Calculated properties

Calculations on Ga2O2(SeO3) (P1) with r2SCAN+rVV10 yield a crystal density of 4.93 g cm⁻³, an energy relative to competing phases of 20 meV atom⁻¹ and a cohesive energy per atom of 4.49 eV atom⁻¹.
Calculations on ZnCrF4 (P3, No. 143) with r2SCAN+U yield a crystal density of 4.42 g cm⁻³, an energy relative to competing phases of 48 meV atom⁻¹ and a N(EF) of 0.08 per eV per atom.
With r2SCAN, we obtain for Zr9C (C2/m) a crystal density of 6.45 g cm⁻³, an energy relative to competing phases of 27 meV atom⁻¹, a cohesive energy per atom of 6.08 eV atom⁻¹ and a N(EF) of 0.71 per eV per atom.
With r2SCAN, we obtain for Na3Mg3Hf7TaN14 (R3, No. 146) a crystal density of 9.14 g cm⁻³, an energy relative to competing phases of 52 meV atom⁻¹ and a cohesive energy per atom of 6.11 eV atom⁻¹.
With r2SCAN, we obtain for MnCo2B4 (Immm, No. 71) a crystal density of 6.68 g cm⁻³, an energy relative to competing phases of 31 meV atom⁻¹, a cohesive energy per atom of 5.60 eV atom⁻¹ and a N(EF) of 0.30 per eV per atom.
Calculations on TbInZrS5 (Cmc21) with r2SCAN+rVV10 yield a crystal density of 4.98 g cm⁻³ and an energy relative to competing phases of 79 meV atom⁻¹.
With r2SCAN+rVV10, we obtain for VSbF8 (P-1, No. 2) a crystal density of 3.95 g cm⁻³, an energy relative to competing phases of 16 meV atom⁻¹ and a cohesive energy per atom of 4.28 eV atom⁻¹.
Calculations on TaPd2Ge3 (P212121) with r2SCAN yield a crystal density of 10.21 g cm⁻³, an energy relative to competing phases of 188 meV atom⁻¹, a cohesive energy per atom of 4.83 eV atom⁻¹ and a N(EF) of 0.23 per eV per atom.
Calculations on GeV2S5 (R-3m, No. 166) with r2SCAN+rVV10 yield a crystal density of 3.75 g cm⁻³, an energy relative to competing phases of 143 meV atom⁻¹ and a cohesive energy per atom of 4.46 eV atom⁻¹.
Calculations on Fe3TaO7 (R-3m) with r2SCAN+U+rVV10 yield a crystal density of 5.14 g cm⁻³ and an energy relative to competing phases of 189 meV atom⁻¹.
With r2SCAN+rVV10, we obtain for AlGeBi (P1, No. 1) a crystal density of 6.73 g cm⁻³, an energy relative to competing phases of 55 meV atom⁻¹, a cohesive energy per atom of 3.40 eV atom⁻¹ and a N(EF) of 0.21 per eV per atom.
Calculations on SrGa2Sn3 (Pnma) with r2SCAN yield a crystal density of 5.82 g cm⁻³, an energy relative to competing phases of -2 meV atom⁻¹, a cohesive energy per atom of 3.23 eV atom⁻¹ and a N(EF) of 0.01 per eV per atom.
With r2SCAN, we obtain for Ta2Zn4N (I4_122, No. 98) a crystal density of 11.12 g cm⁻³, an energy relative to competing phases of 216 meV atom⁻¹, a cohesive energy per atom of 4.05 eV atom⁻¹ and a N(EF) of 0.34 per eV per atom.
With r2SCAN+U, we obtain for Au2RuO6 (P-4n2, No. 118) a crystal density of 8.52 g cm⁻³ and an energy relative to competing phases of 133 meV atom⁻¹.
Calculations on Cu3SiTe (R-3m) with r2SCAN+rVV10 yield a crystal density of 6.84 g cm⁻³, an energy relative to competing phases of 287 meV atom⁻¹, a cohesive energy per atom of 3.75 eV atom⁻¹ and a N(EF) of 0.23 per eV per atom.
With r2SCAN, we obtain for W3Co2Al (P4/mmm, No. 123) a crystal density of 14.15 g cm⁻³, an energy relative to competing phases of 209 meV atom⁻¹, a cohesive energy per atom of 6.13 eV atom⁻¹ and a N(EF) of 0.40 per eV per atom.